DFT results

- amorphous SiO2 with 4.1 Si-CH3 per nm², C atom (bonded to 2 H, C and Al; one of 3 alike) of intact adsorbed AlEt3, coverage 0.69 per nm²: r2SCAN ΔSCF on r2SCAN+rVV10 geometries (remark: its lab check passed, but had no case like this; one small patch, and a learned potential made the glass; at best metastable, as a reacted form is lower) BE(C 1s) relative to E$_{vac}$ of the surface prior to adsorption (single-line experimental calibration) 287.63 eV